Calculations on CaO4W (101) (space group I4_1/a) (9.5 Å thick) with HSE yield an IP of 7.12 eV.
Calculations on AlGa2InP4 (11-20) (space group P3m1) (5.9 Å thick) with HISS yield an IP of 6.36 eV.
With r²SCAN, we obtain for CdS (010) (space group Pmmn) (6.4 Å thick) an IP of 6.15 eV. As measured, CdS (phase not stated) has an ionisation energy of 7.26 eV (photothreshold).
Calculations on a sheet of ZrSnSSe3 (space group Pmn21) (2 layers) with TASK (remark: doubtful) yield an IP of 6.28 eV.
Calculations on HRbS (100) (space group Cmcm) (12.2 Å thick) with MS1 yield an IP of 4.46 eV.
Calculations on the (100) surface of Ni5O8 (space group C2/m) (4.5 Å film) with GGA-PBEsol (remark: not the ground state) yield an IP of 5.76 eV.
Calculations on GdMnO3 (100) (space group Pnma) (11.1 Å thick) with HSE (remark: not the ground state) yield an IP of 5.14 eV.
Calculations on Al2AsInP2 (100) (space group I-4m2) (6.0 Å thick) with HSE yield an IP of 5.79 eV.